Task: estimate the SCAN result for Ga2AlAs3 (space group Cm) (remark: doubtful: it includes the strain energy of another functional's geometry).
Answer: formation energy per atom -0.43 eV per atom

Q: What does GGA-PBE give for Fe9Ir3B4 (space group Pm)?
A: The volume per atom is 10.5 Å³ per atom.